Computed values

When a shorted capacitor of polar (Pca21) Hf0.5Zr0.5O2 (001) between Ti-ended TiN(111) electrodes (8 cation planes thick, ordered alloy, rock-salt TiN strained to fit the film, abrupt single-domain model, polarization counted from cubic fluorite, with Nb in place of all the outermost cations and 1/2 O added for each outermost cation at its top interface, at the top electrode) is calculated with PBEsol on r²SCAN+rVV10 geometries (remark: the same calculation in r2SCAN+rVV10 missed its lab check; includes any change in the interface's bonding), the change in the electron barrier on polarization switching (pointing away from the electrode minus toward it) is 0.30 eV.

We ran LDA on r²SCAN+rVV10 geometries on a short-circuited CoSi$_2$(001)/Hf$_{0.5}$Zr$_{0.5}$O$_2$(001)/CoSi$_2$(001) capacitor with a ferroelectric Pca2_1 film and Si-terminated electrodes (8 cation planes thick, ordered alloy, fluorite-type CoSi2 strained to fit the film, abrupt single-domain model, polarization counted from cubic fluorite, with 1/2 O removed and 1/2 N added for each outermost cation at its top interface, at the top electrode) (remark: the same calculation in r2SCAN+rVV10 missed its lab check; the electrode is strained by up to 5.1%; includes any change in the interface's bonding) and found that its change in the electron barrier on polarization switching (pointing away from the electrode minus toward it) is -0.49 eV.

We ran PBEsol on r²SCAN+rVV10 geometries on a short-circuited NiSi$_2$(001)/ZrO$_2$(001)/NiSi$_2$(001) capacitor with a ferroelectric Pca2_1 film and Ni-terminated electrodes (8 cation layers thick, fluorite-type NiSi$_2$ strained to match the film, abrupt interfaces, single domain, polarization relative to cubic fluorite) (remark: the same calculation in r2SCAN+rVV10 missed its lab check; the electrode is strained by up to 5.8%; includes any change in the interface's bonding) and found that its change in the electron barrier on polarization switching (pointing away from the electrode minus toward it) is -0.58 eV.

When an orthorhombic (Pca2_1) Hf$_{0.5}$Zr$_{0.5}$O$_2$(001) ferroelectric capacitor with Mo(110) electrodes at zero bias (8 cation planes thick, ordered alloy, bcc Mo strained to fit the film, single domain, polarization counted from cubic fluorite, with Sn in place of all the outermost cations at its top interface, at the bottom electrode) is calculated with RPBE on r²SCAN+rVV10 geometries (remark: the same calculation in r2SCAN+rVV10 missed its lab check; an interface reacted; includes any change in the interface's bonding), the change in the electron barrier on polarization switching (pointing away from the electrode minus toward it) is 0.10 eV.

We ran PBEsol with a finer k-mesh on r²SCAN+rVV10 geometries on a shorted capacitor of wurtzite Al0.67Sc0.33N (0001) on Mo(110) and under Ru(0001) (8 cation planes thick, ordered alloy with zigzag chains of the rarer cation, bcc Mo and hcp Ru strained to fit the film, abrupt single-domain model, at the bottom electrode) (remark: the same calculation in r2SCAN+rVV10 missed its lab check; includes any change in the interface's bonding) and found that its change in the electron barrier on polarization switching (pointing away from the electrode minus toward it) is -0.26 eV.

We ran r²SCAN+rVV10 on an orthorhombic (Pca2_1) ZrO$_2$(001) ferroelectric capacitor with Ir(111) electrodes at zero bias (8 cation layers, mismatch taken up by straining the fcc Ir, abrupt interfaces, no domain walls, P = 0 taken at cubic fluorite) (remark: this method missed its lab check; the electrode is strained by up to 6.2%; includes any change in the interface's bonding) and found that its change in the electron barrier on polarization switching (pointing away from the electrode minus toward it) is 0.04 eV and its effective screening length is 0.003 Å.

When an orthorhombic (Pca2_1) Hf$_{0.5}$Zr$_{0.5}$O$_2$(001) ferroelectric capacitor with Ni(110) electrodes at zero bias (single-domain ordered-alloy film of 8 cation layers, abrupt interfaces, fcc-Ni coherently strained to the film, cubic fluorite as the polarization reference) is calculated with PBEsol with a finer k-mesh on r²SCAN+rVV10 geometries (remark: the same calculation in r2SCAN+rVV10 missed its lab check; includes any change in the interface's bonding), the change in the electron barrier on polarization switching (pointing away from the electrode minus toward it) is -0.88 eV.

We ran LDA on r²SCAN+rVV10 geometries on a short-circuited RuAl(110)/Hf$_{0.5}$Zr$_{0.5}$O$_2$(001)/RuAl(110) capacitor with a ferroelectric Pca2_1 film (8 cation planes thick, ordered alloy, CsCl-type RuAl strained to fit the film, abrupt single-domain model, polarization counted from cubic fluorite, with 1/2 H added for each outermost cation at its top interface, at the top electrode) (remark: the same calculation in r2SCAN+rVV10 missed its lab check; includes any change in the interface's bonding) and found that its change in the electron barrier on polarization switching (pointing away from the electrode minus toward it) is -0.39 eV.

We ran PBEsol with a finer k-mesh on r²SCAN+rVV10 geometries on an orthorhombic (Pca2_1) ZrO$_2$(001) ferroelectric capacitor with W(110) electrodes at zero bias (8 cation planes thick, bcc W strained to fit the film, abrupt single-domain model, polarization counted from cubic fluorite, with 1/2 N added for each outermost cation at its top interface, at the top electrode) (remark: the same calculation in r2SCAN+rVV10 missed its lab check; includes any change in the interface's bonding) and found that its change in the electron barrier on polarization switching (pointing away from the electrode minus toward it) is -0.01 eV.

We ran PBEsol on r²SCAN+rVV10 geometries on a wurtzite-phase Ga$_{0.67}$Sc$_{0.33}$N (0001) layer between two grounded Zr-terminated ZrN (111) contacts (rock-salt ZrN contacts strained to fit a film 8 cation layers thick, ordered alloy with the less common cation in zigzag chains, single polarization domain) (remark: the same calculation in r2SCAN+rVV10 missed its lab check; an interface reacted; carriers spilled into the film in r2SCAN+rVV10, so barriers and fields reflect a pinned band edge, not the interface; includes any change in the interface's bonding) and found that its change in the electron barrier on polarization switching (pointing away from the electrode minus toward it) is -1.18 eV.

When a short-circuited metal-insulator-metal stack (metal: Mo(110), insulator: wurtzite Al$_{0.67}$Sc$_{0.33}$N(0001)) (8 cation planes thick, ordered alloy with zigzag chains of the rarer cation, bcc Mo strained to fit the film, single domain, with 1/3 F added for each outermost cation at its top interface, at the top electrode) is calculated with PBEsol with a finer k-mesh on r²SCAN+rVV10 geometries (remark: the same calculation in r2SCAN+rVV10 missed its lab check; an interface reacted; includes any change in the interface's bonding), the change in the electron barrier on polarization switching (pointing away from the electrode minus toward it) is -0.27 eV.

When a shorted capacitor of polar (Pca21) Hf0.5Zr0.5O2 (001) between O-ended IrO2(100) electrodes (8 cation planes thick, ordered alloy, rutile IrO2 strained to fit the film, abrupt single-domain model, polarization counted from cubic fluorite, with 1/2 O removed for each outermost cation at its top interface, at the top electrode) is calculated with RPBE on r²SCAN+rVV10 geometries (remark: the same calculation in r2SCAN+rVV10 missed its lab check; an electrode reconstructed; includes any change in the interface's bonding), the change in the electron barrier on polarization switching (pointing away from the electrode minus toward it) is 0.59 eV.

We ran PBEsol with a finer k-mesh on r²SCAN+rVV10 geometries on a wurtzite-phase Al$_{0.67}$Sc$_{0.33}$N (0001) layer between two grounded Ti-terminated TiN (111) contacts (8 cation planes thick, ordered alloy with zigzag chains of the rarer cation, rock-salt TiN strained to fit the film, single domain, with Si in place of all the outermost cations at its top interface, at the top electrode) (remark: the same calculation in r2SCAN+rVV10 missed its lab check; the electrode is strained by up to 5.6%; an interface reacted; carriers spilled into the film in r2SCAN+rVV10, so barriers and fields reflect a pinned band edge, not the interface; includes any change in the interface's bonding) and found that its change in the electron barrier on polarization switching (pointing away from the electrode minus toward it) is -2.07 eV.

When an orthorhombic (Pca2_1) HfO$_2$(001) ferroelectric capacitor with Ru(0001) electrodes at zero bias (8 cation layers, hexagonal close-packed Ru strained into lattice match with the film, sharp-interface monodomain model, P relative to Fm-3m fluorite) is calculated with TASK on r²SCAN+rVV10 geometries (remark: the same calculation in r2SCAN+rVV10 missed its lab check; the electrode is strained by up to 6.4%; includes any change in the interface's bonding), the change in the electron barrier on polarization switching (pointing away from the electrode minus toward it) is -0.56 eV.

We ran r²SCAN+rVV10 on a shorted capacitor of wurtzite Al0.67Sc0.33N (0001) on Pt(111) and under Ti(0001) (8 cation planes thick, ordered alloy with zigzag chains of the rarer cation, fcc Pt and hcp Ti strained to fit the film, single domain, at the bottom electrode) (remark: this method missed its lab check; an electrode reconstructed; an interface reacted; includes any change in the interface's bonding) and found that its change in the electron barrier on polarization switching (pointing away from the electrode minus toward it) is -0.78 eV and its effective screening length is -0.032 Å.

We ran PBEsol with a finer k-mesh on r²SCAN+rVV10 geometries on a Pca2_1 Hf$_{0.5}$Zr$_{0.5}$O$_2$(111) ferroelectric capacitor with Pt(111) electrodes under short-circuit boundary conditions (single-domain ordered-alloy film of 10 cation layers, abrupt interfaces, fcc-Pt coherently strained to the film, cubic fluorite as the polarization reference) (remark: the same calculation in r2SCAN+rVV10 missed its lab check; an electrode reconstructed; includes any change in the interface's bonding) and found that its change in the electron barrier on polarization switching (pointing away from the electrode minus toward it) is 0.02 eV.

When an orthorhombic (Pca2_1) ZrO$_2$(111) ferroelectric capacitor with Ru(0001) electrodes at zero bias (6 cation planes thick, hcp Ru strained to fit the film, abrupt single-domain model, polarization counted from cubic fluorite, with 1/2 O removed and 1/2 N added for each outermost cation at its top interface, at the top electrode) is calculated with LDA on r²SCAN+rVV10 geometries (remark: the same calculation in r2SCAN+rVV10 missed its lab check; includes any change in the interface's bonding), the change in the electron barrier on polarization switching (pointing away from the electrode minus toward it) is 0.08 eV.

When an orthorhombic (Pca2_1) HfO$_2$(001) ferroelectric capacitor with W(110) electrodes at zero bias (8 cation planes thick, bcc W strained to fit the film, abrupt single-domain model, polarization counted from cubic fluorite, with 1 O removed for each outermost cation at its top interface, at the top electrode) is calculated with r²SCAN+rVV10 (remark: this method missed its lab check; includes any change in the interface's bonding), the change in the electron barrier on polarization switching (pointing away from the electrode minus toward it) is 1.03 eV and the effective screening length is 0.087 Å.

We ran PBEsol on r²SCAN+rVV10 geometries on a ferroelectric Pca2_1 Hf$_{0.5}$Zr$_{0.5}$O$_2$(001) film sandwiched between Ta-terminated TaN(111) electrodes under short-circuit conditions (8 cation planes thick, ordered alloy, rock-salt TaN strained to fit the film, abrupt single-domain model, polarization counted from cubic fluorite, with 1 O removed for each outermost cation at its top interface, at the bottom electrode) (remark: the same calculation in r2SCAN+rVV10 missed its lab check; an electrode reconstructed; includes any change in the interface's bonding) and found that its change in the electron barrier on polarization switching (pointing away from the electrode minus toward it) is -0.83 eV.

When a short-circuited metal-insulator-metal stack (metal: V(110), insulator: wurtzite Al$_{0.75}$Sc$_{0.25}$N(0001)) (8 cation planes, ordered, zigzag minority-cation chains, bcc V matched to film, single domain) is calculated with RPBE on r²SCAN+rVV10 geometries (remark: the same calculation in r2SCAN+rVV10 missed its lab check; the electrode is strained by up to 5.3%; an interface reacted; includes any change in the interface's bonding), the change in the electron barrier on polarization switching (pointing away from the electrode minus toward it) is -0.54 eV.

We ran PBEsol on r²SCAN+rVV10 geometries on a short-circuited metal-insulator-metal stack (metal: Pt(111), insulator: wurtzite Al$_{0.67}$Sc$_{0.33}$N(0001)) (8 cation planes thick, ordered alloy with zigzag chains of the rarer cation, fcc Pt strained to fit the film, abrupt single-domain model, with Ga in place of all the outermost cations at its top interface, at the bottom electrode) (remark: the same calculation in r2SCAN+rVV10 missed its lab check; includes any change in the interface's bonding) and found that its change in the electron barrier on polarization switching (pointing away from the electrode minus toward it) is -0.41 eV.

When ferroelectric t-PbZr$_{0.5}$Ti$_{0.5}$O$_3$(001) (P4mm) between (001)-oriented silver plates with no voltage across them (16 cation planes thick, ending in (Zr,Ti)O2 below and PbO above, ordered alloy, fcc Ag strained to fit the film, single domain, at the top electrode) is calculated with LDA on r²SCAN+rVV10 geometries (remark: the same calculation in r2SCAN+rVV10 missed its lab check; sensitive to the k-mesh; an interface reacted; a band edge may be pinned at the Fermi level; includes any change in the interface's bonding), the change in the electron barrier on polarization switching (pointing away from the electrode minus toward it) is 0.33 eV.

When a shorted capacitor of tetragonal (P4mm) PbTiO3 (001) between Fe(001) electrodes (17 cation planes thick, ending in PbO, bcc Fe strained to fit the film, abrupt single-domain model) is calculated with RPBE on r²SCAN+rVV10 geometries (remark: the same calculation in r2SCAN+rVV10 missed its lab check; carriers spilled into the film in r2SCAN+rVV10, so barriers and fields reflect a pinned band edge, not the interface; electrons in the film probably pin an interface's barrier; includes any change in the interface's bonding), the change in the electron barrier on polarization switching (pointing away from the electrode minus toward it) is 0.67 eV.

We ran TASK on r²SCAN+rVV10 geometries on an orthorhombic (Pca2_1) Hf$_{0.5}$Zr$_{0.5}$O$_2$(001) ferroelectric capacitor with W(110) electrodes at zero bias (8 cation planes thick, ordered alloy, bcc W strained to fit the film, abrupt single-domain model, polarization counted from cubic fluorite, with Nb in place of all the outermost cations and 1/2 O added for each outermost cation at its top interface, at the bottom electrode) (remark: the same calculation in r2SCAN+rVV10 missed its lab check; includes any change in the interface's bonding) and found that its change in the electron barrier on polarization switching (pointing away from the electrode minus toward it) is -0.57 eV.